Simulation summary

SCC-DFTB+LJ (tight binding) predicts that C₃₁H₁₉N₃ (Cc) (biaxial ε∥ = -0.5%, (001) plane) has a theoretical band gap of 2.77 eV.
LDA gives CoPdB2 (Pmc21) a density of states within about 0.2 eV of the Fermi level of 0.562 states/eV per atom.
PBEsol gives Sc₂Ni₉Ga (P4/mmm) (+2.4% (001) biaxial strain, out-of-plane dimension fixed) a mean distance to the nearest neighbour of 2.553 Å, a shortest distance from Ni to its first shell of neighbours of 2.485 Å and a longest distance from Ni to its first shell of neighbours of 2.635 Å.
PBEsol predicts that Zr₂Au₄Cd₃ (P-3m1) has a theoretical band gap of 0.00 eV.
PBEsol gives PdCo6Au2In3 (P3m1) a density of 11.09 g/cm³, a mean distance to the nearest neighbour of 2.471 Å, a lattice constant a of 4.211 Å, a lattice constant c of 11.68 Å and a mean distance from the Co site to its first shell of neighbours of 2.690 Å.
PET-OMat-S (machine-learned potential) gives RbCrSe₂ (R-3m) a volume of 25.3 Å³/atom.
PBEsol gives Na4MgSi2Se6 (C2) (remark: doubtful) a hole mass (harmonic mean over directions) of 1.159 m_e.
PBEsol gives Mg2Pb3GeSn2Se8 (C2/m) a formation energy of -0.60 eV/atom.
GAM predicts that Li₂HAsS₄ (P1) has an electron effective mass of 1.12 m_e.
As measured, TiRh3 (Pm-3m) has a = 3.821 Å (AuCu3 type) and a density of 10.51 g/cm³. r2SCAN gives L12 TiRh₃ a lattice constant a of 3.825 Å, a density of 10.58 g/cm³, a mean distance to the nearest neighbour of 2.705 Å, a shortest distance from Rh to its first shell of neighbours of 2.705 Å and a longest distance from Rh to its first shell of neighbours of 2.705 Å.
r2SCAN gives a 2D form of ordered In₀.₇₅Ga₀.₂₅Te (uniaxial ε = -1.5% along the shortest lattice translation) a transverse strain in the plane of 0.369 %.
HSE06 predicts that In₂GaP₂As (Cm) has a formation energy of -0.38 eV/atom.
TASK gives CsPo (Fm-3m) a density of states within about 0.2 eV of the Fermi level of 4.187 states/eV per atom and a mean Fermi velocity of 1.132 10⁵ m/s.
GLLB-SC predicts that CSe₂ (R-3m) (remark: doubtful) has an electron effective mass of 1.89 m_e.
MACE-MPA-0 (machine-learned potential) gives UV2 (Fd-3m) (+1.5% uniaxial strain along [001]) (remark: without LO-TO splitting) a highest zone-center phonon of 233 cm-1.
HSE06 predicts that TaCu3 (P-6m2) has a lowest optical phonon at the zone centre (negative if imaginary) of 64.43 cm⁻¹.
Experimentally, MnTe (zincblende, F-43m) has a band gap of 3.2 eV (film, s-p bandgap, MBE epilayer, optical reflectance). HSE06 predicts that zinc-blende MnTe (biaxial ε∥ = -0.75%, (111) plane) (remark: doubtful) has a theoretical band gap of 1.16 eV.
r2SCAN+D3(BJ) gives Cu₃VO₄ (P-3m1) (keeping the Cu₃PO₄ lattice) an electron effective mass of 0.78 m_e.
PBEsol gives Sc₂LiAgTe₄ (Ima2) a theoretical smallest direct gap of 0.561 eV.
N12 gives YPo (P6₃/mmc) an elastic constant C33 of 86.47 GPa, an elastic constant C44 of 34.76 GPa, a Poisson's ratio (Hill average) of 0.305, a longitudinal speed of sound in a polycrystal of 3.293 km/s, a transverse speed of sound in a polycrystal of 1.744 km/s and an elastic Debye temperature of 185.3 K.
PBEsol+DMFT gives CsCuF₆ (R-3) (keeping the CsAuF₆ lattice) a theoretical band gap of 1.44 eV.
OFR2 gives InAlS2 (C2/m) (remark: doubtful: it includes the strain energy of another functional's geometry) an energy relative to the I4/mcm structure of 52.96 meV/atom.
r2SCAN gives Pd₂Ge₃ (P6₃/mmc) a bulk modulus of 118 GPa.
r2SCAN predicts that Ga₂SSe₂ (I4₁md) (2 GPa) has a median energy of the optical transitions of 6.109 eV.